Computed values

When rhombohedral Al2NiRu4W (space group R-3m) is calculated with optB88-vdW (remark: doubtful: it includes the strain energy of another functional's geometry), the ΔHf is -0.32 eV per atom.

When L12 Ir3Ti (space group Pm-3m) (P = 2 GPa) is calculated with PET-OMAD-S (machine-learned potential), the Hill shear modulus is 187.1 GPa, the aggregate Young's modulus Y (VRH) is 466.5 GPa, the elastic stiffness coefficient c11 is 482.5 GPa, the elastic stiffness coefficient c12 is 219.2 GPa, the elastic stiffness coefficient c44 is 236.8 GPa and the Poisson's ratio (Voigt–Reuss–Hill average) is 0.247.